Simulation summary

| Crystal | Space group | Functional | Remark | Formation energy [eV/atom] | lab value |
|---|---|---|---|---|---|
| Ni4CuIn | F-43m | MACE-MPA-0 (machine-learned potential) | - | 0.03 | - |
| Rh₂CoPb | I4/mmm | r2SCAN | doubtful: it relaxed to a cell whose proportions differ from the given one's by over 8% | 0.04 | - |
| YPd₅Se | P4/mmm | r2SCAN | - | -0.63 | - |
| zinc silicate | I4/mmm | RPA@r²SCAN | doubtful: it includes the strain energy of another functional's geometry | -1.89 | Zn2SiO4 (R-3): formation enthalpy = -1636.7 kJ/mol (298 K) |
| Ti₅Au | P4/mmm | PBEsol | - | -0.15 | - |
| Mg₃Be₃Se₅Te | P3m1 | r2SCAN | - | -1.05 | - |
| post-perovskite magnesium metasilicate | - | WC | doubtful: it includes the strain energy of another functional's geometry | -2.70 | MgSiO3 (enstatite, Pbca): formation enthalpy = -1550 kJ/mol, or -3.2129 eV/atom (298 K) |
| SrCa₃Zr₂S₄Te₄ | Amm2 | PBEsol | - | -1.53 | - |
| copper(I) telluride | P2₁/c | HSE06+D3(BJ) | - | -0.12 | Cu2Te (phase not stated): formation enthalpy = -10 kcal/mol (298 K) |
| LaAu2GaO4 | C2/m | HSE06 | - | -1.63 | - |
| Y₅Sc₃Sb₆As₂ | R-3m | HSE06 | doubtful: it includes the strain energy of another functional's geometry | -1.34 | - |
| Li₃Sn | Fm-3m | PBEsol | - | -0.42 | - |
| MoCu₃S₄ | P-43m | LAK | doubtful: it includes the strain energy of another functional's geometry | -0.55 | - |
| AgCuAl | Imma | PET-OMAD-S (machine-learned potential) | - | -0.12 | - |
| CaNiO₂ | P4/mmm | r2SCAN | - | -2.11 | - |
| TlNiInF₆ | P312 | LDA | doubtful: it includes the strain energy of another functional's geometry | -2.15 | - |